- gas-phase dissociative electron attachment e⁻ + YCl2(SMe) → YCl(SMe)⁻ + Cl: B2GP-PLYP-D3(BJ)//ωB97X-D3(BJ) (remark: not checked against measurements) thermochemical reaction threshold ΔE(0 K) 3.99 eV
- the gas-phase reaction MoCl5(OH) → MoCl5 + OH: a collision-limit estimate on ωB97M(2)//PBE0-D3(BJ) (remark: not checked against measurements) log10 of the upper limit to the high-pressure-limit rate constant (s⁻¹) at 200 °C -4.5, log10 of the upper limit to the high-pressure-limit rate constant (s⁻¹) at 300 °C -0.7, log10 of the upper limit to the high-pressure-limit rate constant (s⁻¹) at 400 °C 2.0
- AlPd in P213, Al on Pd's site paired with interstitial Pd, lowest such form found: RPBE + dilute-defect thermodynamics with r²SCAN vibrations (remark: not checked against measurements) log10 c_eq (per lattice site) at 400 °C, stoichiometric composition -21.9, log10 of the equilibrium defect site fraction (per lattice site) at 400 °C, 0.2 at.% Al excess -18.3, log10 of the equilibrium defect site fraction (per lattice site) at 400 °C, 0.2 at.% Pd excess -25.5
- zinc-blende indium arsenide, F_i, charge -1, no free-carrier scattering, 1e20 defects/cm³: r²SCAN + T-matrix and Boltzmann transport (remark: this method missed its lab check on dopants that give free carriers; the defect's scattering is probably a little low; the host's gap nearly or wholly closes in this functional) lattice thermal conductivity κ_L at 200 K 24.3 W/m·K, lattice thermal conductivity κ_L at 400 K 12.6 W/m·K, lattice thermal conductivity κ_L at 600 K 8.26 W/m·K
- gaseous CF2BrI⁻, doublet, anion of: bromodifluoroiodomethane: ωB97X-D3(BJ) net atomic charge of carbon in the Hirshfeld scheme 0.01 e, Hirshfeld atomic charge of each F -0.12 e, net atomic charge of bromine in the Hirshfeld scheme -0.23 e, net atomic charge of iodine in the Hirshfeld scheme -0.55 e, Hirshfeld spin population on the C atom 0.38, spin population (Hirshfeld) of each fluorine atom 0.03
- Mo(NtBu)2(NMe2)2 adsorbed on Si(100)-(2×1), with one Cl on each dimer atom, coverage 0.42 per nm², intact: r²SCAN+rVV10 (remark: the gap nearly closes, so it's sensitive to the cell and method) surface preparation energy (distortion to the adsorption geometry) 0.00 eV, adsorbate contribution to the deformation energy 0.04 eV, interaction energy of the deformed adsorbate and surface -0.65 eV, nonlocal dispersion component of E_ads -0.50 eV
- hydroxylated m-HfO2(-111) with terminal and bridging OH coverages of 2.3 and 2.3 nm⁻², C atom (bonded to 3 H and C) of intact adsorbed SiMe3(OEt), coverage 0.76 per nm²: HSE06 ΔSCF on r²SCAN+rVV10 geometries (remark: not checked against measurements) core-level C 1s binding-energy shift (relative to C bonded to 3 H and C in gaseous SiMe3(OEt)) -0.22 eV
- silica (SiO2) in P3121, α-quartz structure, in biaxial tension in (11-20), equal strains in the plane, free along its normal: DFT (r2SCAN) ρv² of the softest acoustic branch as q → 0 (ε_biaxial = 14%) 36.8 GPa, ρv² of the softest acoustic branch as q → 0 (ε_biaxial = 22%) 25.4 GPa, ρv² of the softest acoustic branch as q → 0 (ε_biaxial = 24%) 21.2 GPa
- [HfCl2(OH)2(H2O)2] in water, distorted octahedral, singlet: B3LYP-D4/C-PCM with no outer waters bond distance between Hf and Cl 2.498 Å, Hf–O(hydroxide) bond distance 1.968 Å, shortest hafnium–water bond length 2.315 Å, length of the longest hafnium–water bond 2.323 Å
- gas-phase reaction Ga(MeCp) → Ga + MeCp: a collision-limit estimate on r²SCAN-D4//PBE0-D3(BJ) (remark: not checked against measurements) log10 of the upper limit to the high-pressure-limit rate constant (s⁻¹) at 200 °C -19.8, log10 of the upper limit to the high-pressure-limit rate constant (s⁻¹) at 300 °C -13.4, log10 of the upper limit to the high-pressure-limit rate constant (s⁻¹) at 400 °C -8.9
- gas-phase reaction HfCp2Cl2 + cyclo[OSiH2OSiH2OSiH2] → Hf(OSiH2OSiH2OSiH2Cl)Cp2Cl, second reactant: a molecular model of a siloxane ring of three Si; surface modeled: silica: ωB97M-V//ωB97X-D3(BJ) quantum tunnelling correction factor at 100 °C from the Eckart model for the highest transition state 1, quantum tunnelling correction factor at 200 °C from the Eckart model for the highest transition state 1, quantum tunnelling correction factor at 300 °C from the Eckart model for the highest transition state 1, quantum tunnelling correction factor at 400 °C from the Eckart model for the highest transition state 1
- CH3C(O)CHC(CH2)O(ads) on CoSi2(111) with Si termination: RPBE//rev-vdW-DF2 (remark: the same calculation in rev-vdW-DF2 missed its lab check) E_form (ref. CH4(g), H2O(g), H2(g)) 6.39 eV
- interstitial O in a stack of amorphous SiO2 between Mo(110) electrodes with 1.8 more O per nm², 7.6 Å from the electrode's outer plane at interface 1, in the amorphous SiO2, 8.9×10¹³ per cm²: LAK (remark: one site in one model; the defect moves or rebonds away from this site; includes another atom's leaving its site; includes a wider rearrangement of the stack; a lone defect's would differ; only one void was searched; not checked against measurements) E_form (E_F = electrode Fermi level, μ referenced to molecular O2) -3.96 eV
- isolated slab with 4 metal-atom layers built from bulk ferroelectric Pca21 ZrO2 in the (001) orientation, polar axis c, with 2 H2O taken up on each face per 27 Å² cell, faces named by its polarization as cut: r²SCAN+rVV10 (remark: not checked against measurements; the film left that phase as it relaxed, and what it became depends on the search; sensitive to the arrangement of H) vacuum level on the side the polarization points toward minus that on the opposite side -0.02 eV
- Y in place of Al at the 180° domain wall on (21-30) in wurtzite AlN, an IDB* with a kink every 2½ cells, whose step moves those kinks, at -2% biaxial strain across the polar axis, charge 0, one defect per 81 Å² of wall: LDA on r²SCAN+rVV10 geometries (remark: not checked against measurements) unsigned energy difference of the defect between the two domains 0.000 eV
- gaseous TeHF⁺, doublet, cation of: fluorohydridotellurium: ωB97X-D3(BJ) Te-H internuclear distance 1.664 Å, Te-F internuclear distance 1.840 Å, F-Te-H bond angle 94 deg